Simulation summary

We ran revTPSS on Ba2Sr2Sb2O [I4/mmm] (remark: doubtful: it includes the strain energy of another functional's geometry) and found that its heat of formation is -1.7 eV per atom.